Simulation summary

At the rVV10 level, substitutional iron on the gallium site (site 4 of 5) in Ga$_{5}$Al$_{3}$Te$_{3}$Se$_{5}$ (P3m1, No. 156) (1 in every 15 substituted) (remark: doubtful: the moment doesn't fit the electron count, so bands are partly filled on this k-mesh) shows a net spin moment of the cell of 4.123 μB and a largest spin moment on one atom of 3.239 μB. According to r²SCAN, a neutral scandium vacancy defect in CaSc$_{2}$SiN$_{4}$ (Cmcm, No. 63) (48 atoms/cell) (remark: doubtful: the moment doesn't fit the electron count, so bands are partly filled on this k-mesh) has a net spin moment of the cell of 2.882 μB and a largest spin moment on one atom of 0.666 μB.